Q: What does rev-vdW-DF2 give for Ru(MeCp)2 adsorbed on Ru(0001) precovered with 7.5 CO per nm² (slab area 1.59 × 10⁻¹⁴ cm² per cell) (remark: this method missed its lab check on clean surfaces)?
A: The adsorption energy E_ads (negative = bound) is -1.74 eV and the adsorption energy difference from the bare surface (positive if weaker) is -0.45 eV.

Task: estimate the optB88-vdW//rev-vdW-DF2 result for Mo(C6H6)2 adsorbed on Mo(321) (remark: the same calculation in rev-vdW-DF2 missed its lab check; an adsorbate's ring lies on the surface, and has nearly left its metal).
Answer: adsorption energy E_ads (negative = bound) -5.04 eV